DFT results

[r2SCAN] (31-41) twinning boundary in Ti (hcp) (remark: may depend on the cell's size): shortest Ti-Ti distance = 2.55 Å